First-principles data

Within r2SCAN+D3(BJ)-ATM, Ca2S3O3 in C2 is found to have a hole mass (harmonic mean over directions) of 0.830 m_e and a highest zone-centre vibration of the computed cell of 802.1 cm⁻¹.

tetragonal Ba2TlNbO6 in I4/m was studied in HLE17 (remark: doubtful), where its hole mass (harmonic mean over directions) equals 2.002 m_e.

orthorhombic CaYCuSe3 in Cmcm was studied in vdW-DF-cx, where its hole mass (harmonic mean over directions) equals 0.554 m_e.

tetragonal Li2ScAlO4 in I-42m was studied in GGA-PBEsol (remark: doubtful), where its hole mass (harmonic mean over directions) equals 2.865 m_e.

Within r2SCAN-L, monoclinic Cd4MgZnSe5Te in Cm is found to have a hole mass (harmonic mean over directions) of 0.346 m_e.

monoclinic Rb2AuCuSe2 in C2/m was studied in GGA-PBEsol, where its hole mass (harmonic mean over directions) equals 0.381 m_e, its shear modulus (Hill average) equals 6.87 GPa, its Young's modulus (Hill average) equals 18.11 GPa, its Poisson's ratio (Hill average) equals 0.318 and its longitudinal speed of sound in a polycrystal equals 2.297 km/s.

Within GGA-PBEsol, orthorhombic BaMgS2 in Pnma is found to have a hole mass (harmonic mean over directions) of 0.665 m_e, a shear modulus (Hill average) of 19.55 GPa, a Young's modulus (Hill average) of 48.88 GPa, a Poisson's ratio (Hill average) of 0.250, a longitudinal speed of sound in a polycrystal of 3.982 km/s and a transverse speed of sound in a polycrystal of 2.299 km/s.

Within r²SCAN, orthorhombic CaLuNO in Pmma is found to have a hole mass (harmonic mean over directions) of 0.520 m_e.

Within GGA-PBEsol, trigonal SrPb2Te3 in P-3m1 is found to have a hole mass (harmonic mean over directions) of 0.232 m_e, a shear modulus (Hill average) of 23.43 GPa, a Young's modulus (Hill average) of 59.14 GPa, an elastic constant C11 of 70.68 GPa and an elastic constant C12 of 19.59 GPa.

Within LDA, monoclinic Ag2PbBr4 in C2/m is found to have a hole mass (harmonic mean over directions) of 1.623 m_e.

orthorhombic ordered HfSn0.5Ge0.5O4 in Cmmm was studied in rSCAN, where its hole mass (harmonic mean over directions) equals 1.732 m_e.

Within r2SCAN+D3(BJ), tetragonal Ba2Al2O5 in I-42m is found to have a hole mass (harmonic mean over directions) of 2.638 m_e and a highest zone-centre vibration of the computed cell of 859.3 cm⁻¹.

Within GGA-PBEsol, triclinic ordered In0.5Al0.25Ga0.25Se in P1 is found to have a hole mass (harmonic mean over directions) of 0.301 m_e, a shear modulus (Hill average) of 10.88 GPa, a Young's modulus (Hill average) of 28.10 GPa, a highest zone-centre vibration of the computed cell of 371.5 cm⁻¹, an energy of mixing from InAlSe2 and InGaSe2 in the P-1 structure of 1.068 meV/atom and a Poisson's ratio (Hill average) of 0.291.

Within GGA-PBEsol, Ag2HgSiSTe3 in Cm is found to have a hole mass (harmonic mean over directions) of 0.149 m_e, a shear modulus (Hill average) of 11.44 GPa, a Young's modulus (Hill average) of 30.83 GPa, a Poisson's ratio (Hill average) of 0.347 and a longitudinal speed of sound in a polycrystal of 2.775 km/s.

Within GGA-PBEsol, monoclinic SrCd5Se6 in C2/m (remark: doubtful) is found to have a hole mass (harmonic mean over directions) of 0.415 m_e.

CaLaAsSe in R3m was studied in TASK, where its hole mass (harmonic mean over directions) equals 0.780 m_e.